DFT results

Formula & Space group & Case & Method & Remark & Formation energy E_f [eV] \\
\hline
ordered CuIn0.5Al0.5O2 & No. 51 & neutral Cu-on-In antisite (Cu_In), 32-atom supercell, referenced to the pure elements & WC & doubtful: it includes the strain energy of another functional's geometry & 2.4 \\
TaSn3S2Se6 & No. 156 & neutral vacancy on the S sublattice (V_S) (next to 3 Ta), 36-atom supercell, referenced to the pure elements & rev-vdW-DF2 & doubtful: it includes the strain energy of another functional's geometry & 3.1 \\
Rb2CrH5 & No. 123 & neutral vacancy on the Cr sublattice (V_Cr), 32-atom supercell, referenced to the pure elements & GGA-PBEsol & not the ground state & 0.4 \\
gallium oxide & No. 194 & neutral vacancy on the O sublattice (V_O) (4-fold site), 40-atom simulation cell, O-rich chemical potentials & HSE & - & 4.6 \\
WMnFe4 & No. 216 & neutral vacancy on the W sublattice (V_W), 24-atom supercell, referenced to the pure elements & SevenNet-0 (machine-learned potential) & - & 2.9 \\
Fe2CrCSn & P4/mmm & neutral Fe-on-Cr antisite, 30-atom cell, from the pure elements & GGA-PBEsol & doubtful & -0.1 \\
ordered Ga0.25Al0.75As & No. 156 & neutral Al-on-As antisite (Al_As) (site 4 of 4), 32-atom supercell, referenced to the pure elements & DFT-LDA & doubtful: it includes the strain energy of another functional's geometry & 3.2 \\
Cu2MoTe4 & No. 82 & neutral vacancy on the Cu sublattice (V_Cu), 35-atom supercell, referenced to the pure elements & WC & doubtful: it includes the strain energy of another functional's geometry & 0.6 \\
ordered In0.875Al0.125P0.5As0.5 & No. 6 & neutral vacancy on the In sublattice (V_In) (site 7 of 7), 32-atom supercell, referenced to the pure elements & GGA-PBEsol & doubtful & 3.7 \\
WRh5 & Amm2 & neutral Rh vacancy (site 5 of 5), 36-atom cell, W-rich & HSE & doubtful: it includes the strain energy of another functional's geometry & 2.2 \\
Co3Ni5 & No. 25 & neutral vacancy on the Ni sublattice (V_Ni) (site 3 of 5), 32-atom simulation cell, Co-rich chemical potentials & r2SCAN+rVV10 & doubtful: it includes the strain energy of another functional's geometry & 1.7 \\
ordered Ga0.5Al0.5Sb & No. 160 & neutral Cu interstitial (Cu_i), 32-atom supercell, referenced to the pure elements & MS0 & doubtful: it includes the strain energy of another functional's geometry & 1.7 \\
HfTa5N6 & No. 164 & neutral vacancy on the N sublattice (V_N) (site 1 of 3), 48-atom supercell, referenced to the pure elements & HSE & doubtful: it includes the strain energy of another functional's geometry & 3.3 \\
In4Al3As4Sb3 & No. 44 & neutral vacancy on the Al sublattice (V_Al) (site 1 of 3), 28-atom supercell, referenced to the pure elements & GGA-PBEsol & doubtful & 2.6 \\
Fr2KAgF6 & No. 225 & neutral native F interstitial (F_i), 30-atom supercell, referenced to the pure elements & r2SCAN+D4 & - & 0.5 \\
SnGeSi4 & No. 164 & neutral Si-on-Sn antisite (Si_Sn), 36-atom supercell, referenced to the pure elements & GGA-PBEsol & - & -0.5 \\